First-principles data

Calculations on orthorhombic zirconium diarsenide [Pnma] (r2SCAN-optimized geometry with lattice parameters b < a < c) with LAK + Boltzmann transport with a constant mean free path (remark: the same calculation in r2SCAN missed its lab check; the mean Hall coefficient's sign depends on the scattering that is assumed; so anisotropic that a polycrystal's value can lie far from the mean) yield an ordinary weak-field Hall coefficient at 295 K (negative if electron-like) (field along a) of 37.3 ×10⁻¹⁰ m³/C, an ordinary weak-field Hall coefficient at 295 K (negative if electron-like) (field along b) of -63.6 ×10⁻¹⁰ m³/C, an ordinary weak-field Hall coefficient at 295 K (negative if electron-like) (field along c) of -19.0 ×10⁻¹⁰ m³/C and an ordinary weak-field Hall coefficient at 295 K (negative if electron-like) (averaged over directions) of -15.1 ×10⁻¹⁰ m³/C.
With r2SCAN-D4//ωB97X-D3(BJ), we obtain for gaseous InF3 (name: indium trifluoride) (remark: not checked against measurements) a vertical ionization energy of 13.02 eV, an adiabatic ionization energy of 12.57 eV, a vertical electron affinity of 1.48 eV, an adiabatic electron affinity of 2.56 eV and an anion vertical detachment energy of 3.54 eV.
Calculations on gaseous ClO3F⁺ (doublet, cation of: fluorotrioxochlorine) with ωB97X-D3(BJ) yield a largest O-Cl-O angle of 123 degrees.
With r2SCAN+rVV10, we obtain for an O atom (in Cl3MoO; bonded to Mo) of reacted MoOCl4 (split into Cl3MoO (on Mo and O) and Cl (on Mo)) on Mo(110), with half a layer of O in threefold hollows (2×1) (coverage 0.89 per nm²) (remark: other products may be lower) a bond length O-Mo of 1.65 Å and a height above the adsorbate-free surface's top heavy atom of 2.9 Å.
With HSE06 ΔSCF on r2SCAN+rVV10 geometries, we obtain for a C atom (in CH3; bonded to 3 H, and to Si of the surface) of reacted AlMe2Cl (split into CH3AlCl (on O) and CH3 (on Si)) on dried amorphous SiO$_2$ surface with strained, exposed Si and a free OH density of 1.4 nm⁻² (adsorbed at a surface density of 0.69 × 10¹⁴ per cm²) (remark: its lab check passed, but had no case like this; one small patch, and a learned potential made the glass; the surface is metastable, as it has a lower form; other products may be lower) a core-level C 1s binding energy (from the vacuum level of the adsorbate-free surface, calibrated to one measured line) of 290.57 eV.
With ωB97M-V/SMD//B3LYP-D4, we obtain for the aqueous cleavage of the Si-O bond of Si(OSiH3)2F-OSiH3 (a cluster model of SiO2) by HF2⁻ (3 further explicit waters, etchant at 1 mol/L, an alternative to the lowest path found, associative path) (remark: this method missed its lab check) a Gibbs energy barrier at 25 °C (largest rise from the reactants or any minimum reached first) of 47.6 kJ/mol.
With PBEsol on r2SCAN geometries, we obtain for Sn_Ru at the (111) CTB in cubic ruthenium metal [Fm$\bar{3}$m] (remark: not checked against measurements; the reference site may not be converged) a segregation energy (on the site nearest the fault plane, negative if bound) of 0.379 eV and a segregation energy (on the lowest site near the fault, negative if bound) of -0.047 eV.
Calculations on cyclo[CH$_2$CH$_2$CH$_2$CH$_2$CH$_2$CH$_2$]* → cyclo[CH$_2$CH$_2$CH$_2$CH$_2$CH$_2$CH]* + H* on Cu(111) with rev-vdW-DF2 (remark: this method missed its lab check) yield an activation barrier from the adsorbed reactant of 1.45 eV and an energy of the transition state relative to the gas-phase reactant of 0.95 eV.
Calculations on manganese at the commensurate interface between Cu(111) and the Ta-terminated (0001) surface of trigonal Ta$_2$N (interfacial solute density of one atom per 0.72 nm², 13:9 surface cells in coincidence at 13.9°, Ta$_2$N side strained by -1.2% and -1.2%) with GGA-PBEsol (remark: the same calculation in r2SCAN missed its lab check; an idealized interface, with no sites tried inside the Ta2N; the conductor would break within itself first) yield a Rice-Wang change in the work of separation per solute atom (negative if embrittling) (solute on the Ta2N fracture surface) of 0.45 eV.
With r²SCAN, we obtain for interstitial hydrogen at the coincidence boundary between B20-type CoSi(001) and the N-terminated TiN(111) surface (interfacial solute density of one atom per 1.15 nm², 6:15 surface cells in coincidence at 0°, TiN side strained by 1.5% and -2.4%) (remark: not checked against measurements; an idealized interface, with no sites tried inside the TiN; may not be fully relaxed; the host has moments that may be an artifact; the interface was relaxed in a higher electronic state) a free-surface segregation energy from an interstitial site in bulk CoSi (negative if bound) (solute on the TiN fracture surface) of -2.24 eV.
Calculations on an O atom (bonded to 3 In and 1 Zn at 1.91 to 2.23 Å) in amorphous In-Zn oxide (In:Zn = 5:1) (defect-free, quenched sample 2) with HSE06 on r2SCAN geometries (remark: such values missed their lab check; a learned potential made the glass) yield a quadrupole coupling C_Q of ¹⁷O of -1.33 MHz.
Calculations on aqueous-phase [BiCl$_2$(OH)(H$_2$O)$_2$] (distorted square-pyramidal environment, total spin 0) with B3LYP-D4/C-PCM with no outer waters yield a O-H bond length of the most positive H of 0.972 Å, a zero-point energy of 160.0 kJ/mol and a coordination number of Bi of 5.
Calculations on the etch step *GaBr + *O + HBr(g) → *GaBr-Br + *O-H (HBr splitting its H-Br bond; once the site has reacted with 1 HBr) on bare a-InGaZnO$_4$ (at a site with one Ga that starts bonded to O at 1.83, O at 1.86, O at 1.87 and Br at 2.28 Å, 1.16 nm² cell) with r2SCAN+rVV10 (remark: not checked against measurements; one patch of a glass that a learned potential made) yield an adsorption energy before reaction (negative if bound) of -0.90 eV.
With r²SCAN, we obtain for F in an interstitial position in 4H-carborundum [P6$_3$mc] (most stable configuration of each charge state) (remark: not checked against measurements) a relaxation volume (charge +1, Fermi level at the valence band top) of 10.3 Å³, a relaxation volume (charge +1, Fermi level at the conduction band bottom) of 10.6 Å³, a slope of the formation energy with tensile biaxial strain in the (001) plane (charge +1, Fermi level at the valence band top) of -93 meV/%, a slope of the formation energy with tensile strain under uniaxial stress along [100] (charge +1, Fermi level at the valence band top, minimum over orientations) of -39 meV/% and a slope of the formation energy with tensile strain under uniaxial stress along [100] (charge +1, Fermi level at the valence band top, maximum over orientations) of -33 meV/%.
Calculations on gaseous RhMe(CO)3 (name: tricarbonyl(methyl)rhodium) with ωB97X-D3(BJ) yield a shortest Rh-C distance (center to ligand) of 1.921 Å, a longest Rh-C distance (center to ligand) of 2.118 Å, a smallest C-Rh-C angle of 83 degrees and a largest C-Rh-C angle of 180 degrees.
With transition-state theory on r2SCAN+rVV10, we obtain for bis(ethylcyclopentadienyl)ruthenium adsorbed on a full inhibitor layer of bis(dimethylamino)dimethylsilane (bound by SiMe2(NMe2)2 → SiC4H12N* + C2H6N*; 1.3 per nm²) on bare W(110) (1.48 nm² cell, gas at 10 Pa) (remark: not checked against measurements; with estimated vibrations) a log10 of the equilibrium fractional coverage by the intact molecule, ignoring reactions (250 °C) of -7.8.
Calculations on oxygen interstitial in a TaN(001)/amorphous Al$_2$O$_3$/TaN(001) sandwich with 4.8 additional oxygen atoms per nm² (interface 2, 8.8 Å from the electrode's outer plane, in the amorphous Al$_2$O$_3$ film, 8.0×10¹³ /cm²) with r²SCAN (remark: one site in one model) yield a charge state at the electrode's Fermi level of -2 e, a number of Bader electrons that the electrode gains from the defect of -0.76, a Bader charge of the O atom of -1.74 e and a length of the O atom's shortest bond, to Al of 1.82 Å.
With r²SCAN, we obtain for Pd on Si's site in diamond cubic Si [Fd-3m] (net spin 1 μB at charge +1 and 0 μB at charge 0) (remark: the spin is unsure; such energies were too low in their lab check) a vertical emission energy if radiative (electron capture at charge +1) of 0.41 eV, a vertical photoionization energy (electron release from charge 0) of 0.68 eV, a vertical emission energy if radiative (hole capture at charge 0) of 0.09 eV and a vertical photoionization energy (hole release from charge +1) of 0.37 eV.
With HSE06, we obtain for an As–vacancy defect pair (As$_{\mathrm{C}}$–V$_{\mathrm{C}}$) in cubic diamond (carbon) (charge 0, spin 1/2, about C2h symmetry, nucleus: As with 6 C at 1.99 to 2.02 Å, part of the defect, 2.01 Å from the atom with the most spin) a quadrupole coupling eQVzz/h of ⁷⁵As of 58.1 MHz, a field-gradient asymmetry η of 0.46, a net spin on the atom (in its Voronoi cell) of -0.011 electrons, a net s spin on the atom (in its PAW sphere) of -0.011 electrons, a net p spin on the atom (in its PAW sphere) of -0.041 electrons and a net d spin on the atom (in its PAW sphere) of 0.047 electrons.
With HSE06, we obtain for regular network Al-O bond near the interface of a-InGaZn$_4$O$_7$ with an a-Al$_2$O$_3$ overlayer (2.9 Å into the amorphous Al2O3 from interface 1, total charge 0, reaction: Al-O + H2 → Al-H + H-O) (remark: one path at one site in one model; the reactants have a lower arrangement; not checked against measurements) a forward barrier of 0.10 eV and a reaction energy (final less initial state) of -0.09 eV.
With CCSD(T)//ωB97X-D3(BJ), we obtain for gaseous LuI2 (name: lutetium diiodide) (remark: not checked against measurements) a vertical ionization energy of 6.78 eV, an adiabatic ionization energy of 6.77 eV and an adiabatic electron affinity of 2.01 eV.
With r²SCAN, we obtain for Sc,F-codoped polar orthorhombic HfO$_2$ (Pca2₁) with Sc on 3.12% of cation sites and F on 1.56% of anion sites (zero pressure, single Hf$_{31}$ScO$_{63}$F SQS realization, uniform (no nucleation or domain walls) switching through the tetragonal phase) (remark: the same calculation in r2SCAN+rVV10 missed its lab check; real films switch at far lower fields) an intrinsic coercive field from the path's steepest slope (forward) of 22.4 MV/cm and an intrinsic coercive field from the path's steepest slope (backward) of 20.8 MV/cm.
Calculations on the reaction CH3O3S* + H2O → MeSO3H + OH* at a full inhibitor layer of methanesulfonic acid (bound by MeSO3H + NH2* → CH3SO3* + NH3; 3.4 per nm²) on amorphous Si3N4 with 4.3 NH2 and 4.3 NH per nm² (1.16 nm² cell) with r2SCAN+rVV10 (remark: one patch of a glass that a learned potential made; the slab has a lower form) yield a Bader charge of the reacting Si atom at the transition state of 3.19 e and a Bader charge of the reacting H atom at the transition state of 0.63 e.
Calculations on layered hexagonal (held flat) Al0.75Sc0.25N with La on 16.7% of the cation sites (stress-free, one quasi-random Al28Sc12La8N48 cell) with HSE06 on r2SCAN+rVV10 geometries (remark: not checked against measurements) yield an energy relative to the wurtzite phase of 177.5 meV per formula unit.
With GGA-PBEsol, we obtain for Sn-doped polar orthorhombic (Pca2_1) ZrO$_2$ with Sn on 6.25% of the cation sites and uncompensated vacancies on 1.56% of the O sites (stress-free, one Zr$_{30}$Sn$_2$O$_{63}$ SQS, monodomain, 1 = long axis, 3 = polarization direction with fluorite as the nonpolar reference) (remark: not checked against measurements) a piezoelectric constant e33 of -1.54 C/m², a piezoelectric constant e31 of -1.86 C/m², a piezoelectric constant e32 of -1.97 C/m², a piezoelectric constant e15 of -0.32 C/m² and a piezoelectric constant e24 of 0.72 C/m².
With rev-vdW-DF2, we obtain for layer of F adatoms on the (0001) surface of Ti$_5$Si$_3$ with mixed Si-Ti termination (in-plane cell area 1.44 nm²) (remark: not checked against measurements; lies above a mixture of thinner and denser layers in rev-vdW-DF2; the program warned about an electronic state) a mean formation energy per adsorbate (10.4 per nm², against F2(g)) of -4.10 eV.
Calculations on the etch reaction ZrO2(s) + 4 HCOOH(g) → Zr(HCOO)4(g) + 2 H2O(g) of ZrO$_2$ bulk phase [P21/c] with r2SCAN+rVV10 yield an overall reaction energy per atom removed of 0.58 eV.
Calculations on attack of OH⁻ in water that cleaves the Si–N bond at the Si(OH)-NH corner of a Si$_4$(NH)$_6$ cage (a model of silicon nitride with the other corners H-capped) (extra explicit waters: 3, etchant: 1 M, mechanism: associative) with ωB97M-V/C-PCM//B3LYP-D4 (remark: this method missed its lab check; the change with temperature is unreliable; ωB97M-V's Si-N barriers are far below those from measured etch rates) yield a log10 of the Eyring rate per bond in s⁻¹ (80 °C, 1 mol/L of etchant) of 3.0.
Calculations on an O atom (bonded to 2 In and 1 Ga; to 2 In and 2 Ga without the defect; 1.49 Å from the defect) at an O vacancy (charge +2; the missing O was bonded to 1 In and 2 Ga; nearest metals In at 1.9 Å, Ga at 2.0 Å, Ga at 2.1 Å, In at 3.3 Å and In at 3.4 Å) in indium gallium oxide (amorphous, 1 In per 2 Ga) with HSE06 on r2SCAN geometries (remark: such values missed their lab check; a learned potential made the glass; includes a lasting rearrangement of the glass) yield a quadrupole coupling C_Q of ¹⁷O of 7.96 MHz.
With r2SCAN+rVV10, we obtain for pseudomorphic Re on Al(111) (1 monolayer) a work function of 5.54 eV, a shortest distance from the first layer to substrate Al of 2.63 Å, a magnitude of the top layer's Hirshfeld spin moment per atom of 0.00 μB and a top layer's d-band centre relative to the Fermi level of -0.68 eV.
Calculations on a Si atom (bonded to 2 O at 1.59 to 1.60 Å, 1 H at 1.65 Å and 1 Si at 2.34 Å; bonded to the added H; 0.1 Å into the Si from the Si/SiO2 interface at the channel's upper face) at interstitial H (charge +1; 0.7 Å into the Si from the Si/SiO2 interface at the channel's upper face) in a stack of HfO$_2$/SiO$_2$/Si(001) with HSE06 (remark: one small model of the interface) yield an intrinsic-atomic-orbital (IAO) charge of Si (ground state) of 1.30 e.
Calculations on a N–N defect pair (N$_{\mathrm{O}}$–N$_{\mathrm{O}}$) in corundum (aluminium oxide) (+2 charge state, S = 1, near-C1 symmetry) with PBEsol on HSE06 geometries yield a net spin on all the Al atoms of 0.21 electrons, a net spin on all the N atoms of 1.50 electrons and a net spin on all the O atoms of 0.30 electrons.